Simulation summary

| formula | case | theory | remark | result |
|---|---|---|---|---|
| C in place of Si at the CoSi(001) (B20)/TaN(0001) (WC-type, Ta-terminated) coincidence interface | solute occupying the most compressed Si site, one per 1.54 nm², surface cells matched 8:21, rotated by 0°, TaN strained -0.5% and -1.5% | r2SCAN meta-GGA | not checked against measurements; an idealized interface, with no sites tried inside the TaN; r2SCAN probably overstates its magnetism; may not be fully relaxed; the host has moments that may be an artifact; the interface was relaxed in a higher electronic state | E<sub>seg</sub> relative to a substitutional site in bulk CoSi (negative if bound) -0.97 eV |
| Si substituting for Co at the coincidence interface of B20 CoSi(001) with two sheets of graphene | antisite areal density 1/(0.77 nm²), 4-to-15 surface-cell match at 15° rotation, graphene strained 0.8% and -3% to fit | RPBE+D4 | not checked against measurements; an idealized interface, with no sites tried inside the graphene; the interface was relaxed in a higher electronic state | segregation energy at the most stable site, relative to a substitutional site in bulk CoSi (negative = favorable segregation) -2.04 eV |
| Si substituting for Co at the coincidence interface of B20 CoSi(001) with O-terminated α-quartz SiO2(0001) | one antisite atom per 1.54 nm², matched at 8:7 surface cells, rotated by 0°, SiO2 strained by 2.9% and 1.8% | r2SCAN meta-GGA | not checked against measurements; an idealized interface, with no sites tried inside the SiO2; the partner has distorted; r2SCAN probably overstates its magnetism; the host has moments that may be an artifact; the interface was relaxed in a higher electronic state | segregation energy at the most stable site, relative to a substitutional site in bulk CoSi (negative = favorable segregation) -3.14 eV |
| P-for-Co substitution at the CSL interface of B20 CoSi(001) and TiN(111) (N-terminated) | substituting on the most open Co site, one solute atom per 1.15 nm², matched at 6:15 surface cells, rotated by 0°, TiN strained by 1.5% and -2.4% | r2SCAN meta-GGA | not checked against measurements; an idealized interface, with no sites tried inside the TiN; r2SCAN probably overstates its magnetism; may not be fully relaxed; the host has moments that may be an artifact; the interface was relaxed in a higher electronic state | E<sub>seg</sub> relative to a substitutional site in bulk CoSi (negative if bound) -3.48 eV |
| interfacial Si replacing Co in the CSL-matched interface of Ti(0001) with B20 CoSi(001) | antisite density one per 1.15 nm², 6:15 coincidence cell, 0° rotation, Ti strained by 3.4% and -0.5% | DFT (PBEsol) | not checked against measurements; an idealized interface, with no sites tried inside the Ti; the partner has distorted; a lower, rearranged form isn't counted; the interface was relaxed in a higher electronic state | segregation energy at the most stable site, relative to a substitutional site in bulk CoSi (negative = favorable segregation) -1.83 eV |